Simulation summary

According to RPBE//r²SCAN+rVV10, the reaction GeH4(g) + Cl* → GeH3* + HCl(g) (exchange with a surface group; the two bonds swap partners) at a surface Ge atom on Cl-covered Ge(001)-2×1 (lateral cell area of 2.56 nm²) (remark: not checked against measurements) has a binding energy before reaction (negative if bound) of 0.20 eV, a reaction energy with both reactants and products at infinite separation of 0.14 eV, an E(adsorbed products) − E(separated reactants), before desorption of 0.79 eV and a product desorption energy of -0.64 eV. According to RPBE//r²SCAN+rVV10, the etch step (*O)3Si(OSi(CH3)3) + HCl(g) → (*O)3SiCl + Si(CH3)3(OH)(g) (HCl replacing OSi(CH3)3) on amorphous SiO₂ terminated by -OSi(CH₃)₃ at 2.1 nm⁻² and -OH at 2.1 nm⁻² (at the silicon atom originally bound to oxygen at 1.59, 1.61, 1.65 and 1.65 Å, with the 1.59 Å bond being cleaved, 1.45 nm² slab model) (remark: not checked against measurements; one patch of a glass that a learned potential made; one site of one small amorphous model) has a binding energy of the reactant to the surface (negative if bound) of -0.15 eV, an E_rxn (non-interacting products minus non-interacting reactants) of -0.01 eV, a reaction energy ΔE_r (free reactants to adsorbed products, desorption excluded) of 0.84 eV and a desorption energy of the gas-phase product of -0.85 eV. At the HSE06-D3(BJ)//r²SCAN+rVV10 with a ωB97M-V cluster correction level, the reaction N-SiH2(NEt2)* + N2H4 → N-SiH2(NHNH2)* + HNEt2 (co-reactant's ligand exchange; following N-H* + SiH2(NEt2)2 → N-SiH2(NEt2)* + HNEt2; the grafted Si is bonded to one NH of the surface) on β-Si3N4(0001) with 6.0 NH2 and 6.0 NH per nm² (1.50 nm² cell) (remark: not checked against measurements) shows an initial-state adsorption energy ΔE_ads (negative if energetically favourable) of -0.42 eV, an E_rxn (non-interacting reactants to non-interacting products) of 0.02 eV, an energy of reaction with all products still adsorbed, relative to the isolated reactants of -0.31 eV and a gaseous product desorption energy of 0.33 eV. According to r²SCAN+rVV10, the etch step (*Si)2(*SiCl)SiCl + Cl(g) → (*Si)(*SiCl)SiCl2 + *Si• (Cl• breaking the Si-Si back bond; biaxially strained by +2%) on Cl-terminated Si(100)-(2×1), one Cl per dimer atom (A = 1.23 nm² per surface cell) (remark: not checked against measurements; without the halogen atom's spin-orbit coupling) has an initial-state adsorption energy E_ads (negative values indicate binding) of -0.30 eV and a ΔE from the separated reactants to the product of -1.55 eV.